DFT results

At the DFT (PBEsol) level, ZnGa2SiAs2P2 (space group Fmm2) shows a highest zone-centre vibration of the computed cell of 446.3 cm⁻¹ and an energy of mixing from ZnGa2SiAs4 and ZnGa2SiP4 in the I-42m structure of 7.921 meV/atom.